Computed values

PET-MAD-S 1.6+D3(BJ) (machine-learned potential) predicts that BaSr₃F₈ (Pm3̄m) has a formation energy of -4.29 eV per atom.

DFT (PBE) gives HfZrSnGeO8 (Pmmm) (remark: doubtful: it includes the strain energy of another functional's geometry) a formation energy of -2.45 eV per atom.

DFT (PBE) predicts that Cu₂Ag₂SO (Cmm2) has a formation energy of -0.19 eV per atom.

PET-MAD-S 1.6+D3(BJ) (machine-learned potential) predicts that a free-standing 2D crystal of SnZnSe₂ (R3m) (1 monolayer) has a formation energy of -0.44 eV per atom.